{"formula": "Ca-Y-Pd compound Ca3YPd8", "sg": "#160", "xc": "r²SCAN", "ρλ along the worst axis [×10⁻¹⁶ Ω m²]": 16.5}
{"formula": "Ba-Pd-Ag compound Ba4PdAg", "sg": "#15", "xc": "r²SCAN+rVV10", "ρλ along the worst axis [×10⁻¹⁶ Ω m²]": 38.0, "current spin polarization [%]": 20}
{"formula": "Pt-Cu compound Pt5Cu6", "sg": "#1", "xc": "r²SCAN", "ρλ along the worst axis [×10⁻¹⁶ Ω m²]": 19.2}
{"formula": "Ta-V-Mo compound TaV3Mo8", "sg": "#65", "xc": "r²SCAN", "ρλ along the worst axis [×10⁻¹⁶ Ω m²]": 12.6}
{"formula": "V-Al compound V7Al", "sg": "#65", "xc": "r²SCAN", "ρλ along the worst axis [×10⁻¹⁶ Ω m²]": 16.1, "current spin polarization [%]": 15}
{"formula": "NbPd6Zn", "sg": "P4/mmm", "xc": "r²SCAN", "ρλ along the worst axis [×10⁻¹⁶ Ω m²]": 29.7}
{"formula": "Ba-Sr-Ni compound BaSr3Ni", "sg": "#31", "xc": "r²SCAN+rVV10", "ρλ along the worst axis [×10⁻¹⁶ Ω m²]": 73.3, "current spin polarization [%]": -30}
{"formula": "La3Ti2O7", "sg": "Fmmm", "xc": "r²SCAN+U", "ρλ along the worst axis [×10⁻¹⁶ Ω m²]": 396}
{"formula": "Cr2ZrSe4", "sg": "C2/m", "xc": "r²SCAN", "ρλ along the worst axis [×10⁻¹⁶ Ω m²]": 111, "current spin polarization [%]": 43}
{"formula": "lanthanum platinum germanide (La2Pt2Ge)", "sg": "#71", "xc": "r²SCAN", "ρλ along the worst axis [×10⁻¹⁶ Ω m²]": 36.7}
{"formula": "Y10NiSi5", "sg": "Fmm2", "xc": "r²SCAN", "ρλ along the worst axis [×10⁻¹⁶ Ω m²]": 51.1, "current spin polarization [%]": 15}
{"formula": "tantalum niobium boride (Ta3Nb2B6)", "sg": "#65", "xc": "r²SCAN", "ρλ along the worst axis [×10⁻¹⁶ Ω m²]": 14.0}
{"formula": "palladium gold arsenide (Pd5AuAs2)", "sg": "#71", "xc": "r²SCAN", "ρλ along the worst axis [×10⁻¹⁶ Ω m²]": 19.2}
{"formula": "tantalum gallium germanide (Ta5GaGe2)", "sg": "#140", "xc": "r²SCAN", "ρλ along the worst axis [×10⁻¹⁶ Ω m²]": 41.8}
{"formula": "Sc5AuGa4", "sg": "P4/mmm", "xc": "r²SCAN", "ρλ along the worst axis [×10⁻¹⁶ Ω m²]": 64.0}
{"formula": "scandium cobalt germanide (ScCo4Ge2)", "sg": "#136", "xc": "r²SCAN", "ρλ along the worst axis [×10⁻¹⁶ Ω m²]": 21.0, "current spin polarization [%]": 73}
{"formula": "palladium hafnium sulfide (PdHf3S6)", "sg": "#148", "xc": "r²SCAN", "ρλ along the worst axis [×10⁻¹⁶ Ω m²]": 252}
{"formula": "La-Ir-Pt-Al compound La2IrPt3Al4", "sg": "#115", "xc": "r²SCAN", "ρλ along the worst axis [×10⁻¹⁶ Ω m²]": 27.5}
{"formula": "La-Hf-Ir-Zn compound LaHfIr2Zn", "sg": "#119", "xc": "r²SCAN", "ρλ along the worst axis [×10⁻¹⁶ Ω m²]": 18.7}
{"formula": "shandite Ni3S2Sn2", "xc": "r²SCAN", "ρλ along the worst axis [×10⁻¹⁶ Ω m²]": 34.6}
{"formula": "Ba3Mg2In4", "sg": "C2/m", "xc": "r²SCAN", "ρλ along the worst axis [×10⁻¹⁶ Ω m²]": 51.0}
{"formula": "Ti-Ga-Al compound Ti6Ga2Al", "sg": "#189", "xc": "r²SCAN", "ρλ along the worst axis [×10⁻¹⁶ Ω m²]": 42.7}
{"formula": "Y-Pt-Cu compound Y2Pt5Cu5", "sg": "#47", "xc": "r²SCAN", "ρλ along the worst axis [×10⁻¹⁶ Ω m²]": 19.3}
{"formula": "yttrium nickel germanide (Y6NiGe2)", "sg": "#189", "xc": "r²SCAN", "ρλ along the worst axis [×10⁻¹⁶ Ω m²]": 58.4, "current spin polarization [%]": 36}
{"formula": "Y2Ni4Ga3Al", "sg": "P-4m2", "xc": "r²SCAN", "ρλ along the worst axis [×10⁻¹⁶ Ω m²]": 18.5}
{"formula": "lanthanum rhodium palladium arsenide (La2Rh4PdAs3)", "sg": "#115", "xc": "r²SCAN", "ρλ along the worst axis [×10⁻¹⁶ Ω m²]": 36.5}
{"formula": "Sr-Mg-Au-In compound Sr2Mg4Au3In", "sg": "#115", "xc": "r²SCAN", "ρλ along the worst axis [×10⁻¹⁶ Ω m²]": 32.1}
{"formula": "ScHfZr4Ge4", "sg": "P4/m", "xc": "r²SCAN", "ρλ along the worst axis [×10⁻¹⁶ Ω m²]": 26.6, "current spin polarization [%]": 16}
{"formula": "Nb-Au-Al compound Nb12Au3Al", "sg": "#47", "xc": "r²SCAN", "ρλ along the worst axis [×10⁻¹⁶ Ω m²]": 21.8}
{"formula": "Cr-Ru compound Cr9Ru4", "sg": "#166", "xc": "r²SCAN", "ρλ along the worst axis [×10⁻¹⁶ Ω m²]": 25.0}
{"formula": "Ca-Pd-Au compound CaPd4Au8", "sg": "#139", "xc": "r²SCAN", "ρλ along the worst axis [×10⁻¹⁶ Ω m²]": 17.2}
{"formula": "Mn3RhSe6", "sg": "R3", "xc": "r²SCAN", "ρλ along the worst axis [×10⁻¹⁶ Ω m²]": 61.2, "current spin polarization [%]": 100}